[r2SCAN meta-GGA] Ga at the Σ19 (116)[1-10] symmetric tilt grain boundary in bcc Mo, substituting for Mo 1.9 Å from the boundary plane, one solute atom per 0.61 nm² (remark: this method missed its lab check): segregation energy from a substitutional site in bulk Mo (negative if bound) = -0.34 eV